DFT results

Cmcm TiSi2(001) on R3m InGaZnO4(11-20) / r2SCAN+rVV10 (remark: this method failed a lab check: work of separation) / work of separation per unit area 1.60 J m-2
MgCN₂(011̄2) [R3̄m]/HgCdO₂(100) [C2/m] / r2SCAN+rVV10 / work of separation per unit area 0.75 J m-2 / minimum interfacial distance 2.08 Å / interface dipole potential 0.08 eV
Fm-3m Ag(100) on P4/nmm ZrSiSe(001) / r2SCAN+rVV10 / work of separation per unit area 0.92 J m-2 / minimum interfacial distance 2.64 Å / Φ(Ag) − Φ(ZrSiSe) -0.61 eV
ZnSnAs₂(110) [I4̄2d]/BaS₃(001) [P4̄2₁m] / r2SCAN+rVV10 / work of separation per unit area 0.66 J m-2 / minimum interfacial distance 2.30 Å / interface dipole potential -0.03 eV
Pbam Ru5Si3(010) on Pmn21 Cu2MgSiSe4(010) / r2SCAN+rVV10 (remark: this method failed a lab check: work of separation) / work of separation per unit area 1.22 J m-2
P63mc CdSe(10-10) on Fm-3m MgSe(100) / r2SCAN+rVV10 / work of separation per unit area 0.53 J m-2 / minimum interfacial distance 2.67 Å / interface dipole potential 0.71 eV
LuRh₂(111) [Fd3̄m]/TiSe₂(0001) [P3̄m1] / r2SCAN+rVV10 / work of separation per unit area 2.16 J m-2 / minimum interfacial distance 2.40 Å / Φ(LuRh₂) − Φ(TiSe₂) -1.65 eV
LaMg₃(111) [Fm3̄m]/NiAl(111) [Pm3̄m] / r2SCAN+rVV10 / work of separation per unit area 3.08 J m-2 / minimum interfacial distance 2.50 Å / Φ(LaMg₃) − Φ(NiAl) -1.02 eV
CoB(110) [Pnma]/PtCoO₂(011̄2) [R3̄m] / r2SCAN+rVV10 / work of separation per unit area 2.66 J m-2 / minimum interfacial distance 1.48 Å / Φ(CoB) − Φ(PtCoO₂) 0.27 eV
ScSb(100) [Fm3̄m]/WN(101̄0) [P6̄m2] / r2SCAN+rVV10 / work of separation per unit area 1.06 J m-2 / minimum interfacial distance 2.31 Å / Φ(ScSb) − Φ(WN) -0.74 eV
Mn₂Au(001) [I4/mmm]/YAg(100) [Pm3̄m] / r2SCAN+rVV10 / work of separation per unit area 3.31 J m-2 / minimum interfacial distance 2.84 Å / Φ(Mn₂Au) − Φ(YAg) 1.33 eV
RuIn₃(001) [P4₂/mnm]/Sc₂O₃(100) [Ia3̄] / r2SCAN+rVV10 / work of separation per unit area 1.35 J m-2 / minimum interfacial distance 2.14 Å / interface dipole potential 0.44 eV
GaF₃(112̄0) [R3̄c]/BaGeO₃(001) [P2₁2₁2₁] / r2SCAN+rVV10 / work of separation per unit area 0.95 J m-2 / minimum interfacial distance 1.89 Å / interface dipole potential 3.86 eV
BiNbO₄(010) [Pnna]/Ge₂ON₂(110) [Cmc2₁] / r2SCAN+rVV10 / work of separation per unit area 1.93 J m-2 / minimum interfacial distance 1.78 Å / interface dipole potential -2.10 eV
GeTe(110) [Fm3̄m]/AlInN₂(100) [Pmc2₁] [wurtzite (11-20)] / r2SCAN+rVV10 / work of separation per unit area 1.19 J m-2 / minimum interfacial distance 1.84 Å / interface dipole potential 0.40 eV
InAs(110) [F4̄3m]/BeAl₂O₄(010) [Pnma] / r2SCAN+rVV10 / work of separation per unit area 0.63 J m-2 / minimum interfacial distance 2.18 Å / interface dipole potential 0.09 eV
PbZrO₃(001) [Pbam]/BaTiO₃(112̄0) [R3m] / r2SCAN+rVV10 / work of separation per unit area 1.21 J m-2 / minimum interfacial distance 2.10 Å / interface dipole potential 0.66 eV
TiAl₃(001) [I4/mmm]/YNiBi(110) [F4̄3m] / r2SCAN+rVV10 (remark: this method failed a lab check: work of separation) / work of separation per unit area 2.33 J m-2
TlAsS₂(001) [P2₁/c]/CaSe(100) [Fm3̄m] / r2SCAN+rVV10 / work of separation per unit area 0.46 J m-2 / minimum interfacial distance 2.85 Å / interface dipole potential 0.06 eV
AgAlTe₂(101) [I4̄2d]/CdSnAs₂(101) [I4̄2d], lattice match 2 / r2SCAN+rVV10 / work of separation per unit interface area 0.66 J m-2 / minimum distance across the interface 2.41 Å / interface dipole energy -0.13 eV
Nb(100) [Im3̄m]/CrB(010) [Cmcm] / r2SCAN+rVV10 / work of separation per unit area 5.16 J m-2 / minimum interfacial distance 2.42 Å / Φ(Nb) − Φ(CrB) -0.50 eV
NbAs(101) [I4₁md]/HfSe₂(0001) [P3̄m1] / r2SCAN+rVV10 (remark: this method failed a lab check: work of separation) / work of separation per unit area 0.56 J m-2
ZrO₂(111) [Fm3̄m]/V₂O₅(001) [P2₁/m] / r2SCAN+rVV10 / work of separation per unit area 0.45 J m-2 / minimum interfacial distance 2.35 Å / interface dipole potential -0.05 eV
Cu₃Al(100) [Pmmn]/GdAlO₃(110) [Pnma] / r2SCAN+rVV10 (remark: this method failed a lab check: work of separation) / work of separation per unit area 1.31 J m-2
P63/mmc ZrNi3(10-10) on I-42d AgInS2(110) / r2SCAN+rVV10 (remark: this method failed a lab check: work of separation) / work of separation per unit area 2.34 J m-2
TiSi₂(001) [Cmcm]/Nb₃Si₂(100) [P4/mbm] / r2SCAN+rVV10 / work of separation per unit area 3.83 J m-2 / minimum interfacial distance 2.37 Å / Φ(TiSi₂) − Φ(Nb₃Si₂) 1.11 eV
Ti₅Se₄(100) [I4/m]/InGaP₂(100) [P4̄m2] [zincblende (110)] / r2SCAN+rVV10 (remark: this method failed a lab check: work of separation) / work of separation per unit area 0.47 J m-2
Re(0001) [P6₃/mmc]/YScO₃(110) [Pnma] / r2SCAN+rVV10 (remark: this method failed a lab check: work of separation) / work of separation per unit area 1.56 J m-2
Rh(111) in contact with MoSi₂(001) (molybdenum disilicide structure) / r2SCAN+rVV10 (remark: this method failed its lab check) / interface separation energy 5.07 J m-2 / work of adhesion (lesser of the work of separation and twice the metal surface energy) 5.07 J m-2 / Young contact angle θY 26 deg
ZrO₂(110) [Fm3̄m]/AlF₃(011̄2) [R3̄c] / r2SCAN+rVV10 / work of separation per unit area 0.55 J m-2 / minimum interfacial distance 2.23 Å / interface dipole potential 0.54 eV
Cu₃Al(100) [Pmmn]/CdBr₂(0001) [P6₃mc] [4H polytype] / r2SCAN+rVV10 (remark: this method failed a lab check: work of separation) / work of separation per unit area 0.26 J m-2
Im-3m Nb(110) on I-42d CuInSe2(101) / r2SCAN+rVV10 (remark: this method failed a lab check: work of separation) / work of separation per unit area 2.72 J m-2